First-principles data

ordered Na0.75Li0.25S (#187) was studied in GGA-PBE, where its hole conductivity effective mass (directional harmonic mean) equals 0.849 m_0.